Te4SbAs3I4 (space group Cm)
functional: r²SCAN+D3(BJ)
mean nearest-neighbour (NN) distance of arsenic for a coordination number of 6: 2.966 angstrom
mean nearest-neighbour (NN) distance of antimony for a coordination number of 6: 3.038 angstrom